Computed values

Formula	Case	Method	Remark	log10 of the rate constant from the adsorbed state in s⁻¹ at 250 °C
a-HfO<sub>2</sub> with an OH site density of 6.7 sites/nm²	reaction O-H* + HfCp(NMe2)3 → O-Hf(C5H5)(NMe2)2* + HNMe2 (HfCp(NMe2)3 = (cyclopentadienyl)tris(dimethylamido)hafnium) at a full inhibitor layer of benzotriazole (bound by benzotriazole + OH* → C6H4N3* + H2O; 4.2 per nm²), in-plane cell area 1.19 nm², pressure of the gas 10 Pa	transition-state theory on HSE06-D3(BJ)//r2SCAN+rVV10	not checked against measurements; a surface atom is drawn up, over an unknown barrier; from a constrained structure, not a true saddle; one patch of a glass that a learned potential made; with estimated vibrations	-37.0